## intermetallic AuCuSn2 (space group P-3m1), (0001) in-plane biaxial strain of +1.5%
PET-OMat-S (machine-learned potential) results
energy difference ΔE with respect to the unstrained lattice: 3.525 meV per atom
average in-plane normal stress (+ tensile, − compressive): 1.745 GPa

## Nb3ReS4Se4 (space group P3m1)
rev-vdW-DF2 results
density of states within about 0.4 eV of the Fermi energy: 0.667 states/eV per atom

## AlBN2 (space group P-3m1)
PBE+D3(BJ) results
remark: doubtful
length of lattice vector c: 13.74 angstrom

## molybdenum chromium antimonide MoCrSb4 (space group P2/m)
GGA-PBEsol results
a: 6.074 angstrom
b: 3.220 angstrom
length of lattice vector c: 6.899 angstrom
D_calc: 7.815 g cm⁻³
mean NN distance: 2.684 angstrom
conventional unit cell angle β: 90.29 °